Calculated properties

Crystal, Space group, expt., Method, Bulk modulus B [GPa]
TlSnI3, Cmcm, -, r2SCAN+rVV10, 23
CaCO3, P-1, "CaCO3 (calcite, R-3c): bulk modulus 70.2 GPa", r²SCAN, 64